DFT results

At the HSE level, interstitial C near the interface of nitrided SiO2 on the polar faces of 4H-SiC (5.6 Å into the amorphous SiO2 from interface 1, the Si face, (0001), of 4H-SiC against nitrided SiO2, bonded to 1 O + 1 Si at charge +2, bonded to 1 O + 2 Si at charge -1) (remark: one site in one model; this method missed its lab check) shows a Fermi contact coupling of 17O at the atom carrying the most spin, charge state +1 of -31.5 MHz.